Simulation summary

Task: estimate the PBE+D3(BJ) result for Hf2ZrTiS8 (P2/m) (+1.5% uniaxial strain along [010]).
Answer: strain energy E_s 1.944 meV atom⁻¹ and tension-positive uniaxial stress 1.969 GPa

Task: estimate the PET-OMat-S (machine-learned potential) result for a sheet of TiSTe (+1% uniaxial strain along a shortest lattice vector).
Answer: strain energy E_s 0.473 meV atom⁻¹ and uniaxial stress (tension positive) 0.425 N/m

Q: What does PET-OMAD-S (machine-learned potential) give for rhombohedral ScInZn₃O₆ (R3m) (+1% [112̄0] uniaxial strain)?
A: The strain energy E_s is 0.511 meV atom⁻¹ and the tension-positive uniaxial stress is 1.300 GPa.

Task: estimate the r2SCAN result for monoclinic ordered Si₀.₅Ge₂.₅N₄ (Pm) (under biaxial strain of +1.6% in the (001) plane).
Answer: strain energy E_s 6.878 meV atom⁻¹ and mean in-plane stress (negative in compression) 5.890 GPa

Task: estimate the MEAM (force field) result for MnFe5 (P2/m) (-1% biaxial strain in the (010) plane).
Answer: strain energy E_s 2.552 meV atom⁻¹ and mean in-plane stress (negative in compression) -3.522 GPa

Task: estimate the PET-MAD-S 1.6 (machine-learned potential) result for trigonal GaScYN₃ (P3m1) (+2% [112̄0] uniaxial strain).
Answer: strain energy E_s 2.485 meV atom⁻¹ and tension-positive uniaxial stress 3.088 GPa

Task: estimate the PBE result for an isolated sheet of Tl₂O (biaxial strain ε_∥ = +3%).
Answer: strain energy E_s 7.581 meV atom⁻¹ and average in-plane stress (tensile positive) 1.010 N/m

Q: What does PBE give for orthorhombic ordered Hf₀.₅Zr₀.₅O₂ (Pmmn) (under biaxial strain of +2.4% in the (001) plane)?
A: The strain energy E_s is 20.89 meV atom⁻¹ and the mean in-plane stress (negative in compression) is 12.16 GPa.

Task: estimate the MACE-MPA-0 (machine-learned potential) result for orthorhombic ordered Mg₀.₅Cd₀.₅SnO₃ (Pmn2₁) (under biaxial strain of +0.75% in the (001) plane).
Answer: strain energy E_s 1.143 meV atom⁻¹ and mean in-plane stress (negative in compression) 2.024 GPa

Task: estimate the PET-OMat-S (machine-learned potential) result for orthorhombic TaYBa₂F₁₂ (C222) (+2% [010] uniaxial strain).
Answer: strain energy E_s 0.759 meV atom⁻¹ and tension-positive uniaxial stress 0.824 GPa

Task: estimate the PBEsol result for monoclinic SnCu₂S₃ (Cc) (under biaxial strain of +1.6% in the (100) plane).
Answer: strain energy E_s 4.126 meV atom⁻¹ and mean in-plane stress (negative in compression) 2.225 GPa

Task: estimate the PBE result for trigonal Al₂GaN₃ (P3m1) ((0001) in-plane biaxial strain of +3%, no out-of-plane cell relaxation).
Answer: strain energy E_s 27.59 meV atom⁻¹ and mean in-plane stress (negative in compression) 12.68 GPa